1. Y4RhPd3 [Pmm2], (010) surface, ending in Y2Pd2 over Y2RhPd and, on the other side, ending in Y2RhPd over Y2Pd2: r2SCAN average surface energy of the two slab faces 1.33 J m-2, mean direction-averaged surface stress (tensile positive) 0.8 N/m
2. SrZn2AlGe(0 0 1) [Imm2], Sr termination above Ge and, on the other side, Zn termination above ZnAl: r2SCAN average surface energy of the two slab faces 1.07 J m-2, mean direction-averaged surface stress (tensile positive) 0.1 N/m
3. Mg6NiO8(1 0 0) [Fm-3m], O termination above Mg4O2 and, on the other side, Mg2NiO4 termination above O: r2SCAN+U average surface energy of the two slab faces 1.18 J m-2, occupied surface-state energy referenced to the valence band top 0.25 eV, E_CBM − E_SS (lowest unoccupied surface state) 0.38 eV, mean direction-averaged surface stress (tensile positive) 2.4 N/m
4. La2NiIrZn4(1 0 0) [Amm2], Zn termination above LaNi and, on the other side, Zn termination above LaIr: r2SCAN average surface energy of the two slab faces 1.14 J m-2, mean direction-averaged surface stress (tensile positive) 0.7 N/m